Computed values

At the PBEsol ΔSCF on r2SCAN+rVV10 geometries level, a surface W atom (bonded to 10 W, and to 2 Si of the adsorbate; level with the adsorbate-free surface's top heavy atom) beside reacted Si2Cl6 (split into ClSi (on W), Cl2Si (on W) and 3 × Cl (on W)) on adsorbate-free W(110) (coverage 0.88 per nm²) (remark: its lab check passed, but had no case like this; other products may be lower) shows a core-level W 4f7/2 binding energy (from the Fermi level, calibrated to one measured line) of 30.98 eV and a core-level W 4f7/2 binding-energy shift (relative to the substrate's own line) of -0.41 eV.